Cs$_{2}$HfSe$_{3}$(221) surface [Cmcm] was studied in r2SCAN+rVV10, where its surface formation energy equals 0.36 J m⁻².
Within r2SCAN+rVV10, W$_{2}$N$_{3}$(11$\bar{2}$) surface [Cm] is found to have a surface formation energy of 2.65 J m⁻².
Within r2SCAN, Pd$_{2}$AgAl(103) surface [P4/mmm] is found to have a surface formation energy of 1.45 J m⁻².
MgZrN$_{2}$(10$\bar{1}$2) surface [P3m1] was studied in r2SCAN, where its surface formation energy equals 1.54 J m⁻².
Within r2SCAN, B2 YPd(110) surface is found to have a surface formation energy of 1.10 J m⁻².
The (11-20) surface of CrSe7F48 [R-3] (no spin) was studied in r2SCAN+rVV10, where its surface formation energy equals 0.12 J m⁻².
ordered Mg$_{0.75}$Zn$_{0.25}$Te(230) surface [Pmn2$_{1}$] was studied in r2SCAN, where its surface formation energy equals 0.32 J m⁻².
Within r2SCAN+rVV10, the (120) surface of ZrSn2Se4 [Pbam] is found to have a surface formation energy of 0.23 J m⁻².